{"compound": "amorphous SiO2 with an areal OH density of 4.1 groups/nm²", "system": "reaction O-H* + (O)2ZrCl2* → (O)3ZrCl* + HCl (later ligand exchange; following O-H* + ZrCl4 → O-ZrCl3* + HCl and then O-H* + O-ZrCl3* → (O)2ZrCl2* + HCl; the grafted Zr is bonded to two O and one OH of the surface), A = 1.45 nm² per surface cell", "method": "HSE06-D3(BJ)//r2SCAN+rVV10", "remark": "not checked against measurements; one patch of a glass that a learned potential made", "net reaction energy to the desorbed, separated products [eV]": 1.29, "reaction energy ΔE before by-product desorption, products adsorbed [eV]": 0.73, "desorption energy of the volatile product [eV]": 0.56}
{"compound": "o-HfO2", "space_group": "Pca21", "system": "Si_Hf defect, using elemental reference phases for the atomic chemical potentials", "method": "HSE06", "remark": "a hybrid suits this metal reservoir poorly; not checked against measurements", "formation energy with the Fermi level at midgap [eV]": 4.71, "ground-state defect charge for EF − EV = Eg/2 [e]": 0.00, "formation energy E_f of the defect with charge 0 for a Fermi level at the top of the valence band [eV]": 4.71, "formation energy E_f of the defect with charge -1 for a Fermi level at the top of the valence band [eV]": 9.67, "formation energy E_f of the defect with charge -2 for a Fermi level at the top of the valence band [eV]": 14.74}
{"compound": "W(110) with adsorbed CH3CH", "method": "r2SCAN+rVV10//rev-vdW-DF2", "remark": "the same calculation in rev-vdW-DF2 missed its lab check", "energy of formation from CH4(g) and H2(g) [eV]": 0.59}
{"compound": "IrO2", "space_group": "P42/mnm", "system": "copper diffusion via vacancies, on the Ir sublattice, in a pair with one Ir vacancy", "method": "PBEsol on r2SCAN geometries", "remark": "not checked against measurements; a structure wasn't relaxed in its final electronic state", "vacancy–solute binding energy, positive for attraction [eV]": 0.06}
{"compound": "anatase-type TiO2 doped with 1 Ti-site Ga and 1 O-site Cl per 16 formula units", "system": "lowest-energy configuration found, zero stress, space group P1, axes of the ideal anatase cell with a ≤ b", "method": "LDA", "remark": "not checked against measurements", "unit-cell edge length a [Å]": 3.730, "lattice constant b [Å]": 3.769, "length of lattice vector c [Å]": 9.619, "unit-cell volume per formula unit (V/Z) [Å³]": 33.81, "largest deviation of α, β or γ from 90° [deg]": 0.4}
{"compound": "pristine α-Al2O3(0001)", "system": "surface O atom (bonded to 3 Al, and to Si of the adsorbate; 0.1 Å above the adsorbate-free surface's top heavy atom) beside the adsorbed product of the step SiMe3Cl → SiMe3* + Cl*, at a coverage of 0.73/nm²", "method": "r2SCAN on r2SCAN+rVV10 geometries", "remark": "the product may have lower forms", "net Bader charge of the oxygen atom in the ground state [e]": -1.68, "final-state partial charge on O from Bader analysis, including the charge of the core hole [e]": -0.98}
{"compound": "the aqueous cleavage of the Ge-Ge bond of Ge(OH)2-Ge on an edge of a ten-atom cage cut from germanium and capped with H, as on a (100) face (a cluster model of germanium) by HF", "system": "3 further explicit waters, etchant at 1 mol/L, associative path", "method": "ωB97M-V/C-PCM//B3LYP-D4", "remark": "this method missed its lab check", "G_rel of the reactant complex (RC) at 25 °C, with the infinitely separated reactants set to zero [kJ mol⁻¹]": 13.9, "ΔG‡(TS1) relative to separated reactants (Ge–F formation + 2 H transfers, 25 °C) [kJ mol⁻¹]": 73.5, "Gibbs free energy of the first intermediate (adduct) relative to the separated reactants at 25 °C [kJ mol⁻¹]": 74.2, "Gibbs energy change from the separated reactants to transition state 2 (Ge–Ge bond scission) at 25 °C [kJ mol⁻¹]": 126.3, "ΔG(separated reactants → Int2) at 25 °C, with the bond cleaved and a new substituent on the central atom [kJ mol⁻¹]": 119.3, "Gibbs energy at 25 °C of the third reaction intermediate (bond broken, new group bonded to the center) minus that of the separated reactants [kJ mol⁻¹]": 127.9}
{"compound": "TaN-capped bcc Mo(110), thin cap generated by melt-quench", "system": "layer loading 45 atoms per square nanometre, mean of 2 model structures, 112 Å² cell in plane", "method": "LAK + Boltzmann transport", "remark": "the same calculation in r2SCAN missed its lab check; a learned potential made the layer", "degree of diffuse electron scattering, 1 - p (0 when purely specular)": 0.738, "dρ/d(1/t) per surface in the thick-film limit, averaged over transport directions [μΩ cm nm]": 8.03, "(ρ_film − ρ0)·t/2 for a thick film with two identical surfaces, j ∥ [001] [μΩ cm nm]": 9.46, "(ρ_film − ρ0)·t/2 for a thick film with two identical surfaces, j ∥ [1-10] [μΩ cm nm]": 6.60}
{"compound": "gas-phase negative ion formation via e⁻ + ZnCl(OCH2CF3) → Zn(OCH2CF3)⁻ + Cl", "method": "B2GP-PLYP-D3(BJ)//ωB97X-D3(BJ)", "remark": "not checked against measurements", "Eth (thermochemical, 0 K) [eV]": 2.34}
{"compound": "the first intermediate in the aqueous cleavage of the Hf-O bond of Hf(OH)3-OSi(OH)3 (a cluster model of a silicate of Hf) by H3PO4", "system": "3 further explicit waters, etchant at 1 mol/L, a path on which the metal first binds the new group; at this point: with the bond whole and a new group other than water on the metal", "method": "ωB97M-V/SMD//B3LYP-D4", "Wiberg bond order (WBO) of the hafnium–oxygen bond to the leaving group": 0.84, "IAO net charge q(Hf) of the central atom [e]": 1.76, "IAO-derived partial atomic charge on the O being displaced [e]": -0.93}
{"compound": "gas-phase ion-pair formation e⁻ + HfCp(NH2) → HfCp⁺ + NH2⁻ + e⁻", "method": "B2GP-PLYP-D3(BJ)//ωB97X-D3(BJ)", "remark": "not checked against measurements; a ground state's spin is unsure", "Eth (thermochemical, 0 K) [eV]": 9.82}
{"compound": "perovskite SrTiO3 with 3 Ba for Sr in 4 formula units", "system": "lowest arrangement found, (110) film at 0% biaxial strain, space group Pm, pseudocubic axes a ≤ b", "method": "r2SCAN+rVV10", "remark": "not checked against measurements; for one orientation of the dopants", "unit-cell edge length a [Å]": 3.980, "lattice constant b [Å]": 3.980, "length of lattice vector c [Å]": 3.978, "unit-cell volume per formula unit (V/Z) [Å³]": 63.03, "average bond angle at anions shared by neighboring octahedra [deg]": 172.9, "largest deviation of α, β or γ from 90° [deg]": 0.1}
{"compound": "gas-phase electron-impact dissociative ionization e + POCl3 → PCl3⁺ + O + 2e", "method": "CCSD(T)//ωB97X-D3(BJ)", "remark": "not checked against measurements", "Eth (thermochemical, 0 K) [eV]": 15.04}
{"compound": "L10 VRh", "system": "r2SCAN-optimized geometry", "method": "PBEsol", "remark": "the lattice has imaginary phonons at 295 K in one or more functionals", "Fermi velocity averaged over the Fermi surface [×10⁵ m/s]": 5.16}
{"compound": "isolated neutral Mg–La diatomic system", "system": "lowest-energy electronic state found", "method": "scalar-relativistic r2SCAN", "excitation energy from the lowest to the next electron configuration found at 2.2 Å [eV]": 0.01, "excitation energy from the lowest to the next electron configuration found at 2.4 Å [eV]": 0.10, "excitation energy from the lowest to the next electron configuration found at 2.6 Å [eV]": 0.19, "excitation energy from the lowest to the next electron configuration found at 2.8 Å [eV]": 0.29}
{"compound": "diamond cubic Si", "space_group": "Fd-3m", "system": "S on Si's site next to interstitial Cl, charge 0, spin 1/2, about Cs symmetry, nucleus: Si with 3 Si at 2.30 to 2.31 Å, with the most spin", "method": "HSE06", "Voronoi spin population of the atom [electrons]": 0.439, "atomic s spin population ρs (PAW sphere) [electrons]": 0.013, "p-orbital spin population in the atom's PAW sphere [electrons]": 0.162}
{"compound": "the reaction NO* → N* + O* on Si-terminated Mo5Si3(110)", "method": "harmonic transition-state theory on rev-vdW-DF2", "remark": "this method missed its lab check on barriers", "lg(k_fwd/s⁻¹) at 200 °C": 10.2, "lg(k_fwd/s⁻¹) at 300 °C": 10.8, "lg(k_fwd/s⁻¹) at 400 °C": 11.2, "300 °C reverse rate constant per site at unit coverages, log10(k/s⁻¹)": -12.9}
{"compound": "clean (110) surface of NiAl", "system": "surface Al atom (bonded to 6 Ni and 2 Al, and to Cl of the adsorbate; 0.2 Å above the adsorbate-free surface's top heavy atom; one of 4 alike) beside intact adsorbed MoCl5, at a coverage of 1.08/nm²", "method": "RPBE ΔSCF on r2SCAN+rVV10 geometries", "remark": "its lab check passed, but had no case like this; may be in another magnetic state; its calibration, in a metal, may not carry over", "EB(Al 2p3/2) (EF = 0, calibrated to one experimental line) [eV]": 72.34}
{"compound": "amorphous SiBCN with 8% H (modelled as Si28B24N54C8H10)", "system": "reaction Si-N + H2 → Si-H + H-N of one molecule with one Si-N bond, at one 1.74 Å bond picked as typical, with the attacked Si bonded to 4 N, and the leaving N to 1 B and 2 Si at angles of 116° and 121° to the bond", "method": "r2SCAN+rVV10", "remark": "the glass is a bond-switching model; this glass's gap and easiest reactions may be those of defects", "computed supercell bandgap at the Γ point prior to insertion of the molecule [eV]": 2.74, "computed Eg (supercell, Γ, pre-reaction complex) [eV]": 2.71}
{"compound": "O vacancy in the near-interface region of crystalline monoclinic HfO2(001) on amorphous SiO2", "system": "0.2 Å into the monoclinic HfO2 from interface 1, at a site bonded to 2 Hf + 1 Si", "method": "HSE06", "remark": "one site in one model; shallow levels aren't counted; the defect moves or rebonds away from this site", "equilibrium defect charge state for EF at the monoclinic HfO2 VBM [e]": 2, "defect charge state favoured when the Fermi level sits at the conduction-band minimum of m-HfO2 [e]": -2}
{"compound": "Rh", "space_group": "Fm-3m", "system": "unsupported 3.04-nm-thick nanosheet with (100) faces, made, 16 atomic layers thick, [011] transport at 300 K, states projected onto atom-centered spheres", "method": "r²SCAN", "fraction of the ballistic conductance carried by layer 7 from the top [%]": 6.2, "fraction of the ballistic conductance carried by layer 8 from the top [%]": 6.2}
{"compound": "Ge(111) with a monolayer of Cl (one on each outermost Ge atom)", "system": "etch step (*Ge)3GeCl + H2O(g) → (*Ge)2GeCl(OH) + *GeH (H2O breaking the Ge-Ge back bond), simulation cell of 1.25 nm²", "method": "RPBE//r2SCAN+rVV10", "remark": "not checked against measurements", "adsorption energy E_ads before reaction (negative = exothermic) [eV]": 0.04, "reaction energy from separated reactants to product [eV]": 1.75}
{"compound": "AlCl3 on AlN(10-10) with every top Al capped by one NH2 and every top N capped by one H", "system": "adsorbed without dissociation, 1.08/nm²", "method": "rev-vdW-DF2//r2SCAN+rVV10", "remark": "not checked against measurements; counts from the monomer, though the vapour can be largely dimers", "Ead (negative values indicate attraction to the surface) [eV]": -2.17}
{"compound": "dissociation of adsorbed Si2Cl6 into adsorbed SiCl2SiCl3 and Cl on the Co/Si-terminated CoSi(100) surface", "method": "r2SCAN+rVV10//rev-vdW-DF2", "remark": "not checked against measurements; an adsorbate has partly split; the slab's lower magnetic state isn't used", "ΔEr (each adsorbed species calculated separately) [eV]": -1.06}
{"compound": "the reaction Al(N(CH3)2)I* → AlI* + N(CH3)2* on Al-terminated γ-TiAl(110)", "method": "rev-vdW-DF2", "TS Al···N distance (bond cleavage) [Å]": 3.41, "TS imaginary mode frequency with a frozen slab (absolute value) [cm⁻¹]": 65, "net Bader charge of the adsorbate at the transition state [e]": -1.14, "ZPE correction to the forward barrier [eV]": -0.04}
{"compound": "Sb-substituted Si3Ge (P-4m2, 0.694% of Si atoms replaced, dopant density 2.5×10²⁰ cm⁻³)", "system": "ordered alloy, periodic array of neutral dopants, site beside 2 Si and 2 Ge, at the undoped r2SCAN lattice, site symmetry mm2, no spin-orbit coupling", "method": "LAK on r2SCAN geometries", "remark": "the same calculation in HSE06 missed its lab check; another form is close in energy, and other methods may prefer it; the sampled k-points may miss some valleys", "optical effective mass m*_opt of the dopant-free host with as many extra electrons and a uniform neutralizing background [m_0]": 0.450, "unscreened ħω_p (undoped host, same electron count, jellium background) [eV]": 0.877}
{"compound": "gaseous NHBr", "system": "name: bromohydridonitrogen", "method": "r2SCAN-D4//ωB97X-D3(BJ)", "remark": "not checked against measurements; a ground state's spin is unsure", "adiabatic IE [eV]": 10.09}
{"compound": "SiClI* → SiCl* + I* step on the Ni-terminated δ-Ni2Si(100) slab (axes b < a < c)", "method": "harmonic transition-state theory on optB88-vdW//rev-vdW-DF2", "remark": "the same calculation in rev-vdW-DF2 missed its lab check on barriers; an adsorbate has partly split; the saddle has no imaginary mode on a rigid slab", "lg(k_fwd/s⁻¹) at 200 °C": 8.7, "lg(k_fwd/s⁻¹) at 300 °C": 9.4, "lg(k_fwd/s⁻¹) at 400 °C": 9.9}
{"compound": "lone Ru atom on free-standing graphene with a divacancy edge-decorated by one H per rim atom (4 rim atoms)", "system": "transition state for permeation through the layer", "method": "r2SCAN+rVV10", "distortion energy of the sheet [eV]": 1.65}
{"compound": "BaGe3", "space_group": "P63/mmc", "system": "r2SCAN-optimized geometry", "method": "HSE06", "G/A (ballistic) across (0001) [×10¹⁵ S/m²]": 0.665, "G/A (ballistic) across (10-10) [×10¹⁵ S/m²]": 0.184, "G/A (ballistic) across (11-20) [×10¹⁵ S/m²]": 0.191, "G/A (ballistic) across (10-11) [×10¹⁵ S/m²]": 0.553}
{"compound": "H at an interstitial site in amorphous In-Ga-Zn oxide (In:Ga:Zn = 3:1:2 at. ratio)", "system": "168-atom model no. 1", "method": "r2SCAN + transition-state theory", "remark": "a learned potential made the glass; not checked against measurements", "isotope ratio of diffusion coefficients DH/DD at T = 100 °C": 3.1, "isotope ratio of diffusion coefficients DH/DD at T = 200 °C": 2.2, "isotope ratio of diffusion coefficients DH/DD at T = 300 °C": 1.8, "isotope ratio of diffusion coefficients DH/DD at T = 400 °C": 1.6}
{"compound": "wurtzite-structure GaN with 33.3% of its cation sites occupied by Y", "system": "(0001) film, +3% biaxial strain, Ga32Y16N48 SQS cell, homogeneous polarization switching via the h-BN-like structure", "method": "LDA", "remark": "the same calculation in r2SCAN+rVV10 missed its lab check; real films switch at far lower fields", "intrinsic coercive field from the maximum slope of the switching path, forward [MV/cm]": 20.2, "intrinsic switching field from the maximum slope of the energy path, backward [MV/cm]": 20.3}